Computed values

Task: estimate the rev-vdW-DF2 result for the (11$\bar{2}$0) surface plane of Cd$_{5}$S$_{2}$Se$_{3}$ (R3m, No. 160) (4.2 Å slab) (remark: doubtful: it includes the strain energy of another functional's geometry).
Answer: surface energy per unit area 0.38 J m-2

Task: estimate the r²SCAN result for the (001) surface of Hf2N (Pnnm) (6.4 Å film).
Answer: surface energy per unit area 2.53 J m-2

Q: What does GGA-PBEsol give for the (1 0 0) surface plane of Sr$_{2}$PbGe$_{2}$ (Cmmm, No. 65) (8.1 Å slab)?
A: The surface energy per unit area is 0.80 J m-2.

Q: What does HSE give for the (1 1 0) surface plane of Zr$_{2}$FeIn (P4/mmm, No. 123) (4.4 Å slab) (remark: doubtful: it includes the strain energy of another functional's geometry)?
A: The surface energy per unit area is 1.45 J m-2.

Task: estimate the r²SCAN result for the (100) surface of La2Pd2Cu (Immm) (9.1 Å film).
Answer: surface energy per unit area 1.11 J m-2

Q: What does r²SCAN give for the (10$\bar{1}$0) surface plane of NiAuSn$_{6}$ (R$\bar{3}$, No. 148) (5.5 Å slab)?
A: The surface energy per unit area is 0.42 J m-2.

Task: estimate the GGA-PBEsol result for the (1 1 0) surface plane of Ta$_{2}$Nb$_{5}$ (I4/mmm, No. 139) (4.6 Å slab).
Answer: surface energy per unit area 2.42 J m-2

Task: estimate the MS-B86bl result for the (1 1 0) surface plane of BaScAgS$_{2}$Se (Cmcm, No. 63) (7.7 Å slab) (remark: doubtful: it includes the strain energy of another functional's geometry).
Answer: surface energy per unit area 0.33 J m-2

Q: What does r²SCAN give for the (10-10) surface of AuIn (P63/mmc) (3.7 Å film)?
A: The surface energy per unit area is 0.64 J m-2.

Q: What does vdW-DF3-opt1 give for the (101) surface of InBi (P4/nmm) (10.4 Å film) (remark: doubtful: it includes the strain energy of another functional's geometry)?
A: The surface energy per unit area is 0.46 J m-2.

Q: What does HSE give for the (0 1 0) surface plane of Pt$_{2}$GeBi (Pbcm, No. 57) (3.6 Å slab) (remark: doubtful: it includes the strain energy of another functional's geometry)?
A: The surface energy per unit area is 0.73 J m-2.

Q: What does GGA-PBEsol give for the (0 1 0) surface plane of UAg$_{2}$Tl$_{2}$Se$_{4}$ (C2/m, No. 12) (8.3 Å slab)?
A: The surface energy per unit area is 0.53 J m-2.

Task: estimate the HSE result for the (1 0 0) surface plane of YAsO (Imm2, No. 44) (9.8 Å slab) (remark: doubtful: it includes the strain energy of another functional's geometry).
Answer: surface energy per unit area 1.00 J m-2

Task: estimate the GGA-PBEsol result for the (10$\bar{1}$0) surface plane of MgLaZn (P$\bar{6}$2m, No. 189) (19.1 Å slab).
Answer: surface energy per unit area 1.10 J m-2

Q: What does MACE-MPA-0 (machine-learned potential) give for the (010) surface of CrCo5 (Amm2) (6.1 Å film)?
A: The surface energy per unit area is 2.68 J m-2.

Q: What does GGA-PBEsol give for the (11$\bar{2}$0) surface plane of Mo$_{2}$CoNi$_{2}$Si$_{4}$ (P$\bar{3}$m1, No. 164) (5.6 Å slab)?
A: The surface energy per unit area is 2.08 J m-2.

Q: What does DFT-LDA give for the (11$\bar{2}$0) surface plane of Li$_{2}$S (P6$_{3}$/mmc, No. 194) (5.8 Å slab) (remark: doubtful: it includes the strain energy of another functional's geometry)?
A: The surface energy per unit area is 0.58 J m-2.

Q: What does optPBE-vdW give for the (010) surface of HgZn4S3Te2 (Cm) (8.1 Å film) (remark: doubtful: it includes the strain energy of another functional's geometry)?
A: The surface energy per unit area is 0.35 J m-2.

Task: estimate the HSE result for the (1 0 0) surface plane of BaIrCu (C2/m, No. 12) (21.2 Å slab) (remark: doubtful: it includes the strain energy of another functional's geometry).
Answer: surface energy per unit area 0.49 J m-2

Q: What does r²SCAN give for the (1 0 0) surface plane of tetragonal double perovskite Sr$_{2}$ZnWO$_{6}$ (11.1 Å slab)?
A: The surface energy per unit area is 1.21 J m-2.

Task: estimate the SevenNet-l3i5 (machine-learned potential) result for the (010) surface of SrCuMnSe3 (P21/m) (5.9 Å film).
Answer: surface energy per unit area 0.39 J m-2

Task: estimate the HSE result for the (10$\bar{1}$0) surface plane of In$_{5}$Bi (R32, No. 155) (6.6 Å slab) (remark: doubtful: it includes the strain energy of another functional's geometry).
Answer: surface energy per unit area 0.32 J m-2

Q: What does r²SCAN give for the (001) surface of LaFeSi2 (Cmcm) (4.0 Å film) (remark: doubtful: it includes the strain energy of another functional's geometry)?
A: The surface energy per unit area is 1.34 J m-2.

Q: What does SevenNet-0 (machine-learned potential) give for the (0 0 1) surface plane of scheelite-type RbO$_{4}$I (12.9 Å slab)?
A: The surface energy per unit area is 0.11 J m-2.

Q: What does GGA-PBEsol give for the (11$\bar{2}$0) surface plane of RuRh$_{2}$Co (R$\bar{3}$m, No. 166) (5.3 Å slab)?
A: The surface energy per unit area is 2.90 J m-2.

Q: What does HSE give for the (0 0 1) surface plane of Au$_{3}$Cu$_{2}$ (Immm, No. 71) (7.5 Å slab) (remark: doubtful: it includes the strain energy of another functional's geometry)?
A: The surface energy per unit area is 1.01 J m-2.
As measured, Cu0.4Au0.6 (alloy) has a mean surface energy of 0.91 J/m² (1123 K).

Task: estimate the vdW-DF3-opt2 result for the (110) surface of Ca3AgIn2 (P4/mmm) (10.5 Å film) (remark: doubtful: it includes the strain energy of another functional's geometry).
Answer: surface energy per unit area 0.72 J m-2

Q: What does DFT-LDA give for the (1 0 0) surface plane of NaAuO$_{2}$ (Cmcm, No. 63) (9.0 Å slab) (remark: doubtful: it includes the strain energy of another functional's geometry)?
A: The surface energy per unit area is 0.29 J m-2.

Q: What does BEEF-vdW give for the (1 1 0) surface plane of Sn$_{4}$BiTe$_{5}$ (I4/m, No. 87) (7.0 Å slab) (remark: doubtful: it includes the strain energy of another functional's geometry)?
A: The surface energy per unit area is 0.27 J m-2.

Task: estimate the DFT-LDA result for the (1 1 0) surface plane of IrCoGe$_{2}$ (Fm$\bar{3}$m, No. 225) (6.3 Å slab) (remark: doubtful: it includes the strain energy of another functional's geometry).
Answer: surface energy per unit area 1.16 J m-2

Q: What does HSE give for the (010) surface of Sr2Ir2Sn (C2/c) (9.1 Å film) (remark: doubtful: it includes the strain energy of another functional's geometry)?
A: The surface energy per unit area is 1.05 J m-2.

Task: estimate the HSE result for the (0 1 0) surface plane of Ni$_{5}$Ge (Cmmm, No. 65) (10.4 Å slab) (remark: doubtful: it includes the strain energy of another functional's geometry).
Answer: surface energy per unit area 2.01 J m-2